compound & system & functional & remark & result \\
\hline
atomic F adsorbed on α-cristobalite SiO2(101) with 4.9 NH2 per nm² & 0.61/nm² coverage & ωB97M-V//r2SCAN+rVV10 & not checked against measurements; the surface is metastable, as it has a lower form; at best metastable, as a reacted form is lower in r2SCAN+rVV10 & adsorption energy (negative if bound) -1.41 eV; adsorption energy (against half a free F2 molecule) -0.59 eV \\
CF₂/m-HfO₂(-111), hydroxylated (terminal OH: 2.3 nm⁻², bridging OH: 2.3 nm⁻², H₂O: 2.3 nm⁻²) & undissociated, 0.76 molecules/nm² & rev-vdW-DF2//r2SCAN+rVV10 & not checked against measurements; at best metastable, as a reacted form is lower in r2SCAN+rVV10; a bond of the surface opens & adsorption energy (negative if bound) -1.32 eV \\
MoOCl4 adsorbed on hydroxylated α-Al2O3(0001), with 15.3 bridging OH per nm² & coverage 0.73 per nm², intact & RPA+rSE@PBEsol//r2SCAN+rVV10 & not checked against measurements; probably bound too strongly, as single excitations are large; a bond of the surface opens & adsorption energy (negative if bound) -1.22 eV \\
Mo(N(CH3)2)4 adsorbed on Mo(110) precovered with 3.4 C2H5 per nm² & slab cell with a surface area of 1.75 nm² & rev-vdW-DF2 & this method missed its lab check on clean surfaces & adsorption energy (negative if bound) -2.35 eV \\
SiMe3(OEt) adsorbed on Si(100)-(2×1), with one Cl on each dimer atom & undissociated, 0.85 molecules/nm² & RPBE-D3//r2SCAN+rVV10 & not checked against measurements & adsorption energy (negative if bound) -0.38 eV \\
Ru(acac)2(CO)2 adsorbed on Ru(0001) precovered with 15.7 Si per nm² & 1.59 nm² cell, acac: acetylacetonate & optB88-vdW//rev-vdW-DF2 & the same calculation in rev-vdW-DF2 missed its lab check on clean surfaces; the search may have missed a lower arrangement of the layer & adsorption energy (negative if bound) -1.10 eV \\
SiF₂/β-Si₃N₄(0001) with 6.0 NH₂ and 6.0 NH per nm² & undissociated, 0.67 molecules/nm² & RPBE-D3//r2SCAN+rVV10 & not checked against measurements; at best metastable, as a reacted form is lower in r2SCAN+rVV10 & adsorption energy (negative if bound) -1.12 eV \\
CoCp(CO)2 adsorbed on bare Ni(111) & undissociated, 1.20 molecules/nm² & rev-vdW-DF2 & the same calculation in r2SCAN+rVV10 missed its lab check & adsorption energy (negative if bound) -2.50 eV \\